First-principles data

Compound & Space group & Case & Theory & Remark & Result \\
\hline
h-BN & P63/mmc & Be on B's site next to C on B's site, at the measured lattice, charge -1, spin 1/2, about Cs symmetry, nucleus: Be with 3 N at 1.55 to 1.56 Å, part of the defect, 2.53 Å from the atom with the most spin & DD-PBE0 on HSE06 geometries & - & ⁹Be isotropic hyperfine interaction constant a -0.15 MHz; ⁹Be anisotropic hyperfine parameter b (A∥ = a + 2b) -0.23 MHz; ⁹Be nuclear quadrupolar coupling constant C$_{Q}$ 2.38 MHz; N↑ − N↓ in the atom's Voronoi cell 0.012 electrons \\
F-43m GaSb containing 5.5×10²⁰ cm⁻³ of In_Ga defects (3.12% of Ga sites) & - & non-SOC calculation, ordered array of charge-neutral dopants, undoped r2SCAN+rVV10 cell parameters & r2SCAN meta-GGA & not checked against measurements & ratio of free-carrier concentration in the host bands to dopant concentration 0.00 \\
Ca-substituted wurtzite ZnO (8.33% cation-site substitution) & - & (0001) film, biaxial strain ε = +3%, one Zn$_{44}$Ca$_{4}$O$_{48}$ quasirandom cell, lowest-lying unconstrained +P to −P path found, 48 f.u. & r2SCAN+rVV10 & - & volume per cation site at the transition state 24.59 Å^3; c/a ratio at the saddle point 1.485; calculated energy gap (at the transition state) 1.49 eV \\
amorphous ternary oxide containing indium and zinc in a mole ratio of 1 to 5 & - & O atom (bonded to 4 Zn at 1.88 to 2.02 Å) (the lower in coupling of 2 such), pristine, quenched model 6 & r2SCAN meta-GGA & such values missed their lab check; a learned potential made the glass; the sign means little, as η is near 1 & ¹⁷O quadrupole coupling constant (C_Q) -2.20 MHz; quadrupolar asymmetry parameter η$_{Q}$ 0.96 \\